RbKPt2O4 (space group #38) was studied in r2SCAN, where its atomic volume equals 20.8 Å3/atom.
CoPt2Cu4 (space group #71) was studied in MACE-MPA-0 (machine-learned potential), where its atomic volume equals 13.0 Å3/atom.